Calculated properties

rev-vdW-DF2 gives SiCl4 adsorbed on Ni/Si-terminated NiSi(010) (axes b < a < c) a longest Cl-Si bond length in the adsorbate of 2.04 Å.
rev-vdW-DF2 gives surface-bound SiCl4 on silicon-terminated CoSi2(111) a longest Cl-Si bond length in the adsorbate of 2.04 Å.